{"compound": "orthorhombic As6 Li7 Mn4", "space_group": "Pmm2, #25", "method": "r2SCAN", "maximum local magnetic moment [Bohr magnetons]": 4.05, "spontaneous magnetization [T]": 0.62, "magnitude of the spin polarization at the Fermi level [%]": 100, "min(E_non-FM) − E_FM [meV per magnetic atom]": 15}